Calculated properties

r2SCAN+rVV10 predicts that a sheet of MnAs2F12 (P-1) (1 layer) has a ΔHf of -2.43 eV/atom.

hybrid DFT (HSE06) predicts that orthorhombic Ag₂AsInSe₄ (Aem2) has a ΔHf of -0.29 eV/atom.